According to LC-ωPBE-D3(BJ)/SMD//B3LYP-D4, the reaction of the F⁻ anion with Si(NH₂)₃–N(CH₃)₂ (model compound for SiCN) that cleaves the Si–N linkage in water (3 additional explicit water molecules, 1 M etchant, associative mechanism) (remark: this method missed its lab check; the change with temperature is unreliable; ωB97M-V's Si-N barriers are far below those from measured etch rates) has a log10 of the Eyring rate per bond in s⁻¹ (80 °C, 1 mol/L of etchant) of -0.3.
According to LC-ωPBE-D3(BJ)/SMD//B3LYP-D4, the aqueous oxidation of the Si-Si bond of Si(OH)-Si under the dimer of a nine-atom cage cut from Si(100) and capped with H (a cluster model of silicon) by H2O2 (3 further explicit waters, etchant at 1 mol/L, multistep oxidation) (remark: this method missed its lab check; the change with temperature is unreliable) has a log10 of the Eyring rate per bond in s⁻¹ (80 °C, 1 mol/L of etchant) of -4.4.
According to LC-ωPBE-D3(BJ)/SMD//B3LYP-D4, the cleavage of the Ga–As bond by HBr in water for the Ga(OH)₂(H₂O)-AsH₂ cluster model of GaAs (extra explicit H2O: 3, etchant: 1 mol/L, preassociated, pathway: metal binds incoming ligand first) (remark: this method missed its lab check; the change with temperature is unreliable; the metal has fewer neighbors than in many solids, so may react far more easily than its film; the metal may hold too few waters; ωB97M-V's barriers on metals are below measured ones) has a log10 of the Eyring rate per bond in s⁻¹ (80 °C, 1 mol/L of preassociated etchant) of 3.0.
At the ωB97M-V/C-PCM//B3LYP-D4 level, the wet-etch step in which aqueous F⁻ together with NH₄⁺ breaks the Si-Ge bond of SiH₂(GeH₃)-GeH₃ (cluster model for SiGe) (direct reaction with 1 M pre-associated etchant without forming an adduct, 3 extra explicit solvent waters) (remark: this method missed its lab check; the change with temperature is unreliable; rough, as its top isn't a saddle; a lower path may exist; ωB97M-V's barriers for Ge and SiGe are far above those from measured etch rates) shows a log10 of the Eyring rate per bond in s⁻¹ (80 °C, 1 mol/L of preassociated etchant) of -3.0.
At the DLPNO-CCSD(T)/CBS//B3LYP-D4 plus ωB97M-V/SMD solvation level, aqueous Si-O scission with OH⁻ as the etching species (Si(OH)₃-OSi(OH)₃ cluster for SiO₂) (2 additional explicit water molecules, 1 M etchant, associative mechanism) (remark: this method missed its lab check; the change with temperature is unreliable) shows a log10 of the Eyring rate per bond in s⁻¹ (80 °C, 1 mol/L of etchant) of 5.6.
According to DLPNO-CCSD(T)/CBS//B3LYP-D4 plus ωB97M-V/SMD solvation, the aqueous oxidation of the Si-Si bond of SiH2-SiH2 in the ring SiH2(SiH2)3 (a cluster model of amorphous silicon) by H2O2 (oxidation by a one-step mechanism, 1 mol dm⁻³ etchant, 3 explicit water molecules added) (remark: this method missed its lab check; the change with temperature is unreliable) has a log10 of the Eyring rate per bond in s⁻¹ (80 °C, 1 mol/L of etchant) of -5.5.
At the r2SCAN-D4/SMD//B3LYP-D4 level, Si–H bond oxidation in SiH₃-H by aqueous peracetic acid (PAA) (oxidation by a one-step mechanism, 1 mol dm⁻³ etchant, 3 explicit water molecules added) (remark: this method missed its lab check; the change with temperature is unreliable) shows a log10 of the Eyring rate per bond in s⁻¹ (80 °C, 1 mol/L of etchant) of -1.9.
According to PBE0-D3(BJ)/SMD//B3LYP-D4, aqueous Si-O scission with HF₂⁻ as the etching species (SiF₃-OSi(OSiH₃)₃ cluster for SiO₂) (3 additional explicit water molecules, 1 M etchant, associative mechanism) (remark: this method missed its lab check; the change with temperature is unreliable; rough, as its top isn't a saddle) has a log10 of the Eyring rate per bond in s⁻¹ (80 °C, 1 mol/L of etchant) of 6.5.
At the PBE0-D3(BJ)/SMD//B3LYP-D4 level, silicon–hydrogen bond cleavage in SiF₃-H by HF under aqueous conditions (3 additional explicit water molecules, 1 M etchant, associative mechanism) (remark: this method missed its lab check; the change with temperature is unreliable) shows a log10 of the Eyring rate per bond in s⁻¹ (80 °C, 1 mol/L of etchant) of 4.2.
At the DLPNO-CCSD(T)/CBS//B3LYP-D4 plus ωB97M-V/SMD solvation level, the cleavage of the In–P bond by HCl in water for the In(OH)₂(H₂O)-PH₂ cluster model of InP (extra explicit H2O: 3, etchant: 1 mol/L, preassociated, pathway: metal binds incoming ligand first) (remark: this method missed its lab check; the change with temperature is unreliable; the metal has fewer neighbors than in many solids, so may react far more easily than its film; the metal may hold too few waters; ωB97M-V's barriers on metals are below measured ones) shows a log10 of the Eyring rate per bond in s⁻¹ (80 °C, 1 mol/L of preassociated etchant) of -1.3.
According to DLPNO-CCSD(T)/CBS//B3LYP-D4 plus ωB97M-V/SMD solvation, the aqueous cleavage of the Si-O bond of Si(OH)3-OH by HCl (3 further explicit waters, etchant at 1 mol/L, its parts already together, associative path) (remark: this method missed its lab check; the change with temperature is unreliable) has a log10 of the Eyring rate per bond in s⁻¹ (80 °C, 1 mol/L of preassociated etchant) of 1.1.
According to PBE0-D3(BJ)/SMD//B3LYP-D4, aqueous Si-Ge scission with HF₂⁻ as the etching species (SiH₃-GeH₃ cluster for SiGe) (3 additional explicit water molecules, 1 M etchant, associative mechanism) (remark: this method missed its lab check; the change with temperature is unreliable; ωB97M-V's barriers for Ge and SiGe are far above those from measured etch rates) has a log10 of the Eyring rate per bond in s⁻¹ (80 °C, 1 mol/L of etchant) of -0.7.
According to LC-ωPBE-D3(BJ)/SMD//B3LYP-D4, the aqueous cleavage of the Hf-N bond of Hf(NH2)3-NHHf(NH2)3 (a cluster model of a nitrogen-rich nitride of Hf) by OH⁻ (1 M etchant, +3 explicit H2O, hydrolytic cleavage) (remark: this method missed its lab check; the change with temperature is unreliable; the metal has fewer neighbors than in many solids, so may react far more easily than its film; the metal may hold too few waters; ωB97M-V's barriers on metals are below measured ones; forms with a further bridge, which can be much lower, were left out) has a log10 of the Eyring rate per bond in s⁻¹ (80 °C, 1 mol/L of etchant) of 4.6.
According to PBE0-D3(BJ)/SMD//B3LYP-D4, the aqueous cleavage of the Nb-N bond of NbO(OH)2-NHNbO(OH)2 (a cluster model of the oxidised surface of a nitride of Nb) by acid hydrolysis with H3O⁺ (3 further explicit waters, etchant at 1 mol/L, hydrolysis) (remark: this method missed its lab check; the change with temperature is unreliable; rough, as its top isn't a saddle; the metal has fewer neighbors than in many solids, so may react far more easily than its film; the metal may hold too few waters; ωB97M-V's barriers on metals are below measured ones; forms with a further bridge, which can be much lower, were left out) has a log10 of the Eyring rate per bond in s⁻¹ (80 °C, 1 mol/L of etchant) of 9.1 and a log10 of the Eyring rate per bond in s⁻¹ (160 °C, 1 mol/L of etchant) of 10.1.
According to LC-ωPBE-D3(BJ)/SMD//B3LYP-D4, the aqueous reaction Si(OH)₂NH(SiH₂NH) (ring cluster model of silicon nitride) + OH⁻ with Si–N cleavage at Si(OH)₂-NH (3 additional explicit water molecules, 1 M etchant, associative mechanism) (remark: this method missed its lab check; the change with temperature is unreliable; ωB97M-V's Si-N barriers are far below those from measured etch rates) has a log10 of the Eyring rate per bond in s⁻¹ (80 °C, 1 mol/L of etchant) of 4.2.
At the PBE0-D3(BJ)/SMD//B3LYP-D4 level, the aqueous reaction Si(OH)₃-NH₂ + F⁻ (Si–N cleavage, SiN_x cluster model) (4 additional explicit water molecules, 1 M etchant, associative mechanism) (remark: this method missed its lab check; the change with temperature is unreliable; ωB97M-V's Si-N barriers are far below those from measured etch rates) shows a log10 of the Eyring rate per bond in s⁻¹ (80 °C, 1 mol/L of etchant) of 4.7.